DFT results

| Formula | Symmetry | Functional | E_f [eV per atom] |
|---|---|---|---|
| monoclinic BaCa3Pd2O6 | C2 | vdW-DF-cx | -2.32 |